Simulation summary

compound & space group & system & method & remark & result \\
\hline
Sn$_{5}$SSe$_{5}$Te$_{4}$ & P3m1, trigonal & (0001) in-plane biaxial strain of -1% & rev-vdW-DF2 & - & density of states within about 0.4 eV of the Fermi energy 0.393 states/eV per atom; strain energy per atom 1.571 meV per atom; average in-plane normal stress (+ tensile, − compressive) -0.790 GPa \\
InGa$_{6}$Sb$_{5}$As$_{2}$ & R3m, rhombohedral & (0001) in-plane biaxial strain of +1.5% & DFT (PBEsol) & - & density of states within about 0.4 eV of the Fermi energy 0.062 states/eV per atom; strain energy per atom 4.289 meV per atom; average in-plane normal stress (+ tensile, − compressive) 1.692 GPa \\
Ba$_{2}$MnSe$_{4}$ & Fmmm, orthorhombic & [100] axis strained uniaxially by -2% & DFT (PBEsol) & not the ground state; doubtful: the average over energy may be far from the value at the Fermi level itself, and can even change the other way & density of states within about 0.4 eV of the Fermi energy 0.576 states/eV per atom \\
Mg$_{4}$Nb$_{4}$FeRu$_{3}$Ni$_{4}$ & P-43m, cubic & - & rev-vdW-DF2 & - & density of states within about 0.4 eV of the Fermi energy 0.789 states/eV per atom \\
Ca$_{2}$CrO$_{4}$ & I4/mmm, tetragonal & collinear AFM, moments changing sign from one (101) plane to the next & r2SCAN meta-GGA & - & density of states within about 0.4 eV of the Fermi energy 0.351 states/eV per atom; largest local magnetic moment (spin contribution) 1.850 μ_B \\
LaAg3O4 & Pm-3n & - & HSE06 hybrid DFT & - & density of states within about 0.4 eV of the Fermi energy 0.279 states/eV per atom \\
pyrite-type PtSb$_{2}$ & - & - & DFT (PBEsol) & - & density of states within about 0.4 eV of the Fermi energy 0.178 states/eV per atom \\
HfZr5Se6 & P-62m & - & HISS+SOC & - & density of states within about 0.4 eV of the Fermi energy 0.264 states/eV per atom \\
YSc3Pd8Cu4 & Immm & - & DFT (PBEsol) & - & density of states within about 0.4 eV of the Fermi energy 0.327 states/eV per atom \\
ZrPt$_{4}$S$_{7}$Se$_{3}$ & P3m1, trigonal & (0001) in-plane biaxial strain of +1.6% & MS-B86bl & - & density of states within about 0.4 eV of the Fermi energy 0.098 states/eV per atom \\
Ti3MoPd2 & P-3m1 & at 4 GPa & BEEF-vdW & - & density of states within about 0.4 eV of the Fermi energy 1.028 states/eV per atom \\
Cu₂S₂Se₂TiZn & #39 & - & r2SCAN meta-GGA & - & density of states within about 0.4 eV of the Fermi energy 0.427 states/eV per atom; energy relative to the ordered Fmm2 structure 69.61 meV per atom \\
Ag$_{2}$NiGeSe$_{4}$ & I-4, tetragonal & collinear AFM, moments changing sign from one (110) plane to the next & r2SCAN meta-GGA & - & density of states within about 0.4 eV of the Fermi energy 0.416 states/eV per atom; largest local magnetic moment (spin contribution) 1.043 μ_B \\
Pb$_{8}$Te$_{3}$SeH$_{8}$ & C2/m, monoclinic & - & AM05 & - & density of states within about 0.4 eV of the Fermi energy 0.168 states/eV per atom \\
BaSr2CaMg4Co4Ge8 & I4/mmm & - & r2SCAN meta-GGA & - & density of states within about 0.4 eV of the Fermi energy 0.570 states/eV per atom \\
Y$_{7}$Ni$_{2}$TeSe & Imm2, orthorhombic & - & DFT-LDA & - & density of states within about 0.4 eV of the Fermi energy 0.942 states/eV per atom \\
LaAg$_{2}$AlPb & I4$_{1}$/amd, tetragonal & - & DFT (PBEsol) & - & density of states within about 0.4 eV of the Fermi energy 0.400 states/eV per atom \\
TaSn$_{2}$Pt$_{2}$S$_{10}$ & C2/m, monoclinic & constrained to the TaSn$_{2}$Pt$_{2}$Se$_{10}$ lattice & SCAN+rVV10 & - & density of states within about 0.4 eV of the Fermi energy 0.266 states/eV per atom \\
HfW$_{4}$Se$_{10}$ & P-3m1, trigonal & - & GFN1-xTB (tight binding) & - & density of states within about 0.4 eV of the Fermi energy 0.517 states/eV per atom \\
CaCu$_{2}$O$_{3}$ & Pmmn, orthorhombic & biaxially strained by +1% in the (001) plane, cell otherwise fixed & DFT-LDA & - & density of states within about 0.4 eV of the Fermi energy 0.287 states/eV per atom \\
Ti$_{8}$C$_{2}$N$_{3}$ & C2/m, monoclinic & at 6 GPa & v2-sregTM & - & density of states within about 0.4 eV of the Fermi energy 0.501 states/eV per atom \\
BaZnGa$_{2}$Ge & F222, orthorhombic & ordered variant in I-4m2 & OFR2 & - & density of states within about 0.4 eV of the Fermi energy 0.319 states/eV per atom \\
Hg$_{2}$Sn$_{2}$AsSb$_{3}$ & Amm2, orthorhombic & - & HSE06 hybrid DFT & - & density of states within about 0.4 eV of the Fermi energy 0.147 states/eV per atom \\
HfZr$_{3}$STe$_{7}$ & P3m1, trigonal & at 4.5 GPa & MGGAC & - & density of states within about 0.4 eV of the Fermi energy 0.248 states/eV per atom \\